Formula  Symmetry  System  Method  Remark  Total spin magnetic moment of the cell [μ_B]  Largest atomic spin magnetic moment [μ_B]
Ga3AlP4  P3m1  Ni substituting for Al (site 1 of 2), 1 in 6  PBEsol  doubtful: the moment doesn't fit the electron count, so bands are partly filled on this k-mesh  0.750  0.328